Calculated properties

| Compound | Symmetry | Method | Calculated E_gap [eV] |
|---|---|---|---|
| GaB4P4Sb | I-4 | r2SCAN+rVV10+SOC | 1.17 |